DFT-HSE06 gives Cs2PdBi2 (space group Cmcm) a ΔEf of -0.52 eV atom⁻¹.